First-principles data

| Formula | Space group | System | Method | Remark | Result |
|---|---|---|---|---|---|
| the gas-phase dissociative electron attachment e⁻ + CFClBr2 → CClBr2 + F⁻ | - | - | B2GP-PLYP-D3(BJ)//ωB97X-D3(BJ) | not checked against measurements | minimum energy thermochemically required for the reaction at 0 K 0.99 eV |
| Sr-doped monoclinic Hf0.5Zr0.5O2 (P21/c) with Sr on 3.12% of cation sites and charge-compensating vacancies on 1.56% of O sites | - | clamped to the polar phase's (111) plane at +2% biaxial strain, in its own lowest orientation, one quasi-random Zr16Hf15SrO63 cell | DFT (LDA) | not checked against measurements | shortest pseudocubic lattice parameter 4.916 Å; second-longest pseudocubic lattice parameter 5.075 Å; longest pseudocubic lattice constant 5.289 Å |
| 4H-silicon carbide | - | manganese incorporated on the silicon sublattice (Mn_Si), 4H polytype, quasi-cubic (k) Si site, charge -2, 5 unpaired electrons | DFT (r2SCAN) | - | distance of the manganese atom from its nominal lattice position 0.03 Å |
| sp²-bonded amorphous BN | - | reaction B-N + NH3 → B-NH2 + H-N of one molecule with one B-N bond, at one 1.5 Å bond picked as typical, with the attacked B bonded to 3 N, and the leaving N to 3 B at angles of 114° and 115° to the bond, at the transition state | r2SCAN+rVV10 | the glass is a bond-switching model; the highest of 2 saddles | imaginary frequency (rest of the glass fixed) 1074 1/cm; B(attacked)–N(leaving) distance 3.19 Å; distance between the attacked B and the N of the molecule 1.43 Å; distance between the attacking molecule's nitrogen and the transferring hydrogen 1.25 Å; separation between the departing nitrogen and the hydrogen being transferred 1.38 Å |
| Y-doped monoclinic ZrO2 (P21/c) with Y on 6.25% of cation sites and charge-compensating vacancies on 1.56% of O sites | - | clamped to the polar phase's (111) plane at +2% biaxial strain, in its own lowest orientation, one quasi-random Zr30Y2O63 cell | r2SCAN+rVV10 | - | average effective coordination number of Y 6.8; mean bond distance of Y to its bonded neighbours 2.267 Å; average effective coordination number of Zr 6.6; mean bond distance of Zr to its bonded neighbours 2.136 Å; average effective coordination number of O 3.3; mean bond distance of O to its bonded neighbours 2.139 Å |
| Ni(acac)2 adsorbed on Al/Ni-terminated NiAl(110) precovered with 2.4 CH3 per nm² | - | 1.64 nm² cell, acac: acetylacetonate | rev-vdW-DF2 | - | Bader net charge Q_ads -0.99 e; ΔWF on adsorption -0.73 eV; wavenumber of the stiffest harmonic adsorbate mode 3096 1/cm |
| non-crystalline Ga2O3 | - | Ga atom (bonded to 4 O; to 5 O without the defect; 2.71 Å from the defect) at an O vacancy (charge +2; the missing O was bonded to 3 Ga; nearest metals Ga at 2.3 Å, Ga at 2.4 Å, Ga at 2.7 Å, Ga at 3.0 Å and Ga at 3.3 Å) | DFT (r2SCAN) | such values missed their lab check; a learned potential made the glass; the sign means little, as η is near 1 | ⁷¹Ga QCC (C_Q) 38.2 MHz; quadrupole asymmetry parameter η 0.90 |
| α-cristobalite SiO2(101) with 4.9 Si-CH3 per nm² | - | band of the Si-C stretch of CH3 bonded to Si (mixed with the motion of the slab's own bonds; 8 modes per cell), 1.6 nm² cell | r2SCAN+rVV10 | - | ⟨d⟩ of the stretching bonds 1.843 Å; Cartesian interatomic force constant along the bond 16.5 eV/Å² |
| CHCHCHCHCHO* → CHCCHCHCHO* + H* on Mo(110) | - | - | rev-vdW-DF2 | not checked against measurements | reaction energy for separately adsorbed reactants and products -0.69 eV |
| zinc-blende Si0.5Ge0.5 | - | interstitial fluorine (F_i), an ordered alloy, net spin 0 μB at charge +1 and 1 μB at charge 0 | HISS | the same atoms are lower as another defect; one charge is never the lowest (negative U); such barriers missed their lab check, and real ones can be far lower | classical barrier for hole capture at charge state 0 (configuration-coordinate diagram) 0.50 eV |
| InAl7N8 | Cm | Ni on In's site, an ordered alloy | hybrid DFT (HSE06) | this method missed its lab check on levels | luminescence band width at 300 K for capture of a hole by the defect with charge -1 0.56 eV |
| HfO2(-111) (monoclinic, hydroxylated, 2.3 terminal OH nm⁻² + 2.3 bridging OH nm⁻²) | - | surface Hf atom (bonded to 6 O, and to 2 O of the adsorbate; 1.6 Å below the adsorbate-free surface's top heavy atom) beside the adsorbed product of the step O-Hf(NEtMe)3* + O3 → O-Hf(NEtMe)2(NMeCHMe-OOOH)* (earlier: Hf(NEtMe)4 binds at O-H and loses NEtMe as HNEtMe), coverage 0.76 per nm² | r2SCAN ΔSCF on r2SCAN+rVV10 geometries | its lab check passed, but had no case like this; its calibration, in a metal, may not carry over; the product may have lower forms; less sure for a transition metal in a compound | Hf 4f7/2 binding energy (referenced to the vacuum level of the adsorbate-free surface, calibrated to one measured line) 21.61 eV |
| gas-phase ion-pair formation e⁻ + CoMe(CO)3 → CoMe(CO)2⁻ + CO⁺ + e⁻ | - | - | PBE0-D3(BJ)//ωB97X-D3(BJ) | not checked against measurements; the double hybrid and the other functionals disagree; a ground state's spin is unsure | minimum energy thermochemically required for the reaction at 0 K 13.75 eV |
| gaseous triethoxyarsine (As(OEt)3) | - | C atom (bonded to 2 H, O and C; one of 3 alike), isolated molecule | HSE06 ΔSCF on r2SCAN+rVV10 geometries | its lab check passed, but lacked some of these elements | C 1s XPS binding energy on the vacuum scale with single-line experimental calibration 292.02 eV; ΔEB(C 1s) relative to C bound to 4 H in CH4(g) 1.18 eV |
| pristine p(2×2)-reconstructed Si(100) with buckled dimers | - | Si atom (bonded to 2 H and 2 N, and to Si of the surface) of intact adsorbed SiH2(NMe2)2, coverage 0.85 per nm² | HSE06 ΔSCF on r2SCAN+rVV10 geometries | its lab check passed, but had no case like this; partly dissociated, with a bond stretched by over 18% | Si 2p3/2 binding energy (referenced to the vacuum level of the adsorbate-free surface, calibrated to one measured line) 105.68 eV; ΔBE(Si 2p3/2) vs. the substrate peak 1.38 eV |
| TiSi2(001) (Strukturbericht C54, clean surface) | - | F atom (in F4W; bonded to W; one of 2 alike) of reacted WF6 (split into F4W (on Si and Ti), F (on Si and Ti) and F (on Ti)), coverage 0.64 per nm² | PBEsol ΔSCF on r2SCAN+rVV10 geometries | its lab check passed, but had no case like this; the thin slab distorts; the surface is metastable, as it has a lower form; other products may be lower | F 1s core-level binding energy (CLBE, Fermi-level reference, aligned to one measured peak) 684.60 eV |